{"compound": "Tl₃OAt", "space_group": "No. 194", "system": "Atᵢ⁰ center, 30-atom cell", "method": "HSE06", "calculated largest energy gap near the Fermi level [eV]": 0.847, "calculated HOMO-LUMO energy gap ΔE_HL [eV]": 0.572, "cell spin magnetic moment [Bohr magnetons]": 1, "maximum site-projected spin moment [Bohr magnetons]": 0.340}